crystal; space group; method; atomic volume [Å3/atom]
Al8CuCoRu2; No. 123; PET-OMat-S (machine-learned potential); 16.4
ZnCdMg2S4; No. 156; SevenNet-0+D3(BJ) (machine-learned potential); 22.3